Computed values

Ba<sub>2</sub>AtBrF<sub>2</sub> (P4mm, #99) was studied in hybrid DFT (HSE06), where its calculated smallest direct gap equals 5.05 eV, its calculated band gap in the presence of spin-orbit coupling equals 4.17 eV and its calculated minimum direct band gap with spin-orbit coupling equals 4.17 eV.